According to ωB97M-V//ωB97X-D3(BJ), the gas-phase ligand exchange ScCp3 + Al(CH3)3 → Sc(CH3)Cp2 + Al(CH3)2Cp (remark: not checked against measurements) has a ΔG_rxn (300 °C, 1 bar) of 30.6 kJ mol⁻¹ and a ΔG_rxn (400 °C, 1 bar) of 27.4 kJ mol⁻¹.